Computed values

1. CeCoFeP2 [I-4m2]: r²SCAN maximum atomic magnetic moment μ_max 1.42 μ_B, magnetization 0.18 T, Fermi-level spin polarization magnitude 18 %
2. CsPrS2 [P63/mmc]: GGA-PBE (remark: 4f levels left out) theoretical direct band gap 2.56 eV